Calculated properties

With r2SCAN, we obtain for ordered CaPd2Sn0.5Ge1.5 (space group P-4m2) an elastic tensor component C11 of 131 GPa, an elastic tensor component C12 of 59.0 GPa, an elastic tensor component C13 of 90.7 GPa, an elastic tensor component C33 of 144 GPa, an elastic tensor component C44 of 32.1 GPa and an elastic tensor component C66 of 25.4 GPa.

Calculations on SrVMoO6 (space group P1) with r2SCAN+U yield an elastic tensor component C11 of 203 GPa, an elastic tensor component C12 of 99.9 GPa, an elastic tensor component C13 of 56.9 GPa, an elastic tensor component C22 of 196 GPa, an elastic tensor component C23 of 57.0 GPa and an elastic tensor component C33 of 104 GPa.

Calculations on C14H20O6 (space group P-1) with r2SCAN+rVV10 yield an elastic tensor component C24 of 0.6 GPa, an elastic tensor component C25 of 1.1 GPa, an elastic tensor component C26 of 7.2 GPa, an elastic tensor component C34 of 0.1 GPa, an elastic tensor component C35 of -0.4 GPa and an elastic tensor component C36 of -3.8 GPa.

Calculations on BaSrLaWO6 (space group P-1) with r2SCAN+U yield an elastic tensor component C11 of 189 GPa, an elastic tensor component C12 of 120 GPa, an elastic tensor component C13 of 93.1 GPa, an elastic tensor component C22 of 181 GPa, an elastic tensor component C23 of 81.5 GPa and an elastic tensor component C33 of 209 GPa.

Calculations on Mg(NH3)2I2 (space group C2/m) with r2SCAN+rVV10 yield an elastic tensor component C44 of 10.1 GPa, an elastic tensor component C55 of 9.0 GPa, an elastic tensor component C66 of 8.6 GPa, an elastic tensor component C15 of 2.1 GPa, an elastic tensor component C25 of 1.8 GPa and an elastic tensor component C35 of 1.1 GPa.

With r2SCAN, we obtain for ordered SrPt2Ge0.5Si1.5 (space group P-4m2) an elastic tensor component C11 of 191 GPa, an elastic tensor component C12 of 66.7 GPa, an elastic tensor component C13 of 108 GPa, an elastic tensor component C33 of 176 GPa, an elastic tensor component C44 of 60.7 GPa and an elastic tensor component C66 of 18.7 GPa.

With r2SCAN+U, we obtain for Ta2MoO6 (space group P-31m) an elastic tensor component C11 of 367 GPa, an elastic tensor component C12 of 169 GPa, an elastic tensor component C13 of 134 GPa, an elastic tensor component C33 of 209 GPa, an elastic tensor component C44 of 109 GPa and an elastic tensor component C15 of -20.4 GPa.

With r2SCAN+U, we obtain for CrMoO3 (space group R-3) an elastic tensor component C15 of 17.4 GPa.

With r2SCAN, we obtain for AgBS2 (space group R3c) an elastic tensor component C11 of 67.1 GPa, an elastic tensor component C12 of 36.1 GPa, an elastic tensor component C13 of 26.5 GPa, an elastic tensor component C33 of 27.1 GPa, an elastic tensor component C44 of 5.3 GPa and an elastic tensor component C14 of 2.4 GPa.

With r2SCAN, we obtain for Ti7Bi (space group I4/mmm) an elastic tensor component C11 of 133 GPa, an elastic tensor component C12 of 119 GPa, an elastic tensor component C13 of 74.5 GPa, an elastic tensor component C33 of 161 GPa, an elastic tensor component C44 of 63.9 GPa and an elastic tensor component C66 of 95.9 GPa.

With r2SCAN, we obtain for VW4Si10 (space group I4/mmm) an elastic tensor component C11 of 402 GPa, an elastic tensor component C12 of 140 GPa, an elastic tensor component C13 of 98.0 GPa, an elastic tensor component C33 of 553 GPa, an elastic tensor component C44 of 221 GPa and an elastic tensor component C66 of 213 GPa.

With r2SCAN, we obtain for β-Tm2Si2O7 an elastic tensor component C11 of 331 GPa, an elastic tensor component C12 of 98.2 GPa, an elastic tensor component C13 of 119 GPa, an elastic tensor component C22 of 218 GPa, an elastic tensor component C23 of 132 GPa and an elastic tensor component C33 of 226 GPa.

With r2SCAN, we obtain for Zr4CoAu (space group P4/mcc) an elastic tensor component C11 of 164 GPa, an elastic tensor component C12 of 134 GPa, an elastic tensor component C13 of 87.1 GPa, an elastic tensor component C33 of 168 GPa, an elastic tensor component C44 of 33.9 GPa and an elastic tensor component C66 of 12.9 GPa.

Calculations on TiTa2NbC4 (space group P2/m) with r2SCAN yield an elastic tensor component C44 of 246 GPa, an elastic tensor component C55 of 245 GPa, an elastic tensor component C66 of 221 GPa, an elastic tensor component C15 of -37.4 GPa, an elastic tensor component C25 of 34.4 GPa and an elastic tensor component C35 of -0.5 GPa.

Calculations on BaCa6Mg (space group R-3m) with r2SCAN yield an elastic tensor component C11 of 34.0 GPa, an elastic tensor component C12 of 9.3 GPa, an elastic tensor component C13 of 5.4 GPa, an elastic tensor component C33 of 34.3 GPa, an elastic tensor component C44 of 3.7 GPa and an elastic tensor component C14 of -5.1 GPa.

With r2SCAN+U, we obtain for In2AlVO6 (space group R3) an elastic tensor component C11 of 348 GPa, an elastic tensor component C12 of 181 GPa, an elastic tensor component C13 of 116 GPa, an elastic tensor component C33 of 258 GPa, an elastic tensor component C44 of 65.2 GPa and an elastic tensor component C14 of 19.6 GPa.